tetragonal In4Al3N7 (I-4m2), C replacing N (site 3 of 4), 14.3% C substitution; SCAN+rVV10; calculated E_gap (HOMO-LUMO) 0.000 eV
Rb2MnCu2Te4, (110) thin film, thickness t ≈ 8 Å (ordered-cell indices), Se substitution at the outermost Te sites; r2SCAN; net magnetic moment μ 0.33 μB/atom
monoclinic PbCd3S4 (Pm), neutral O interstitial defect, 32-site supercell; r2SCAN+rVV10; calculated widest gap in the density of states around E_F 1.005 eV; calculated E_gap (HOMO-LUMO) 0.071 eV
SrGe2I6, neutral Ge-on-I antisite defect (next to 1 Ge and 2 Sr) in a sheet, 27-site supercell; PBEsol; thickness excluding van der Waals radii 3.721 Å; mean outward NN displacement Δr around the defect -0.035 Å; largest displacement magnitude among host-lattice atoms 0.162 Å
orthorhombic CoPt2Cu4 (Immm); PET-OMat-S (machine-learned potential); average volume per atom 13.0 A^3/atom
Hf7ZrFe2Ni2As4 (Cm); HSE06; calculated energy gap 0.00 eV
orthorhombic Ta6Mo5Co (Immm); PBEsol; average volume per atom 15.9 A^3/atom
orthorhombic HfZr5VSb2 (Amm2); MACE-MPA-0 (machine-learned potential); ΔE_f -0.42 eV/atom
HfNiGe (P63mc), (11-20) surface, 8.1 Å film; PBEsol; vacuum work function 4.38 eV
cubic Fe2CoGe (F-43m), Mn replacing Co, 1 of 8 replaced; PBEsol; near-Fermi-level density of states (DOS, window half-width ≈ 0.4 eV) 0.690 states/eV per atom; spin polarisation near the Fermi level 4.49 %; net μ_spin per cell 38.24 μB; maximum local spin moment 2.680 μB
InGaSSe2 (R3m), sheet, 1 layer; PBEsol+D3(BJ) (remark: doubtful); CBM depth below vacuum 4.25 eV
rhombohedral Ti3InN (R-3m), Cd replacing Ti, 1 of 21 replaced; HSE06 (remark: doubtful: it includes the strain energy of another functional's geometry); energy of substitution 2.49 eV
triclinic Al3As2Sb (P1), Zn replacing Al (site 4 of 6), 1 of 12 replaced; r2SCAN; energy of substitution 0.92 eV
tetragonal SrNi2Si2 (I4/mmm); r2SCAN; near-Fermi-level density of states (DOS, window half-width ≈ 0.2 eV) 0.560 states/eV per atom
orthorhombic Pb2CdSe3 (Immm); PET-MAD-S 1.6 (machine-learned potential); K_0 52 GPa
orthorhombic UBN (100) surface (Cmcm), 5.3 Å slab; PBEsol+SOC; vacuum work function 3.48 eV
As2OS2 (P1); r2SCAN+rVV10; ΔE_f -0.54 eV/atom
rhombohedral Ti3W4 (0001) surface (R-3m), 19.0 Å slab; PBEsol; surface formation energy 3.34 J/m^2
orthorhombic HfPtGe (001) surface (Pnma), 15.3 Å slab; PBEsol; vacuum work function 4.27 eV
monoclinic Rh4CoNi5 (110) surface (C2/m), 10.5 Å slab; HSE06 (remark: doubtful: it includes the strain energy of another functional's geometry); surface formation energy 2.09 J/m^2
trigonal PdAu3In3Sn3 (P3m1), neutral Sn-on-Au antisite defect (next to 1 Au, 1 In and 6 Sn), 30-site supercell; MS0 (remark: doubtful); near-Fermi-level density of states (DOS, window half-width ≈ 0.4 eV) 0.362 states/eV per atom
hexagonal HfZrN2 (11-20) surface (P63/mmc), 4.8 Å slab; HSE06 (remark: doubtful: it includes the strain energy of another functional's geometry); surface formation energy 2.71 J/m^2
monoclinic LaBiO4 (C2/c); r2SCAN+D3(BJ)-ATM; average volume per atom 14.7 A^3/atom
tetragonal Co2HfSi2 (I4/mmm), Mg replacing Co, 1 of 10 replaced; r2SCAN+rVV10; energy of substitution 2.43 eV
tetragonal Ta2Co (I4/mcm), Pd replacing Co, 1 of 8 replaced; PBEsol; energy of substitution 0.48 eV
SrCd2As2 (P-3m1); SCAN0; calculated energy gap 1.76 eV
rhombohedral NiO (R-3m), Nb replacing Ni, 1 of 26 replaced; PBEsol; cell parameter a 2.937 Å; c lattice constant 7.146 Å; ⟨d_NN⟩ (dopant site, 6-fold coordination) 2.054 Å; relative change in volume per atom 1.797 %
rhombohedral PdNi3GeSi3 (R3); PBEsol (remark: doubtful: the average over energy may be far from the value at the Fermi level itself, and can even change the other way); near-Fermi-level density of states (DOS, window half-width ≈ 0.4 eV) 0.401 states/eV per atom
CoCu2Al8 (C2/m), (001) surface, 9.9 Å film; HSE06 (remark: doubtful: it includes the strain energy of another functional's geometry); surface formation energy 1.04 J/m^2
Heusler TiCo2Al (Fm-3m), Cr substituting for Ti, 1 in 8; PBEsol; energy of substitution 1.57 eV
tetragonal RhPd4Ni4 (110) surface (I4/mmm), 16.8 Å slab; PBEsol; net magnetic moment μ 0.60 μB/atom
trigonal In8P7N (P3m1); PBEsol; ΔE_f -0.14 eV/atom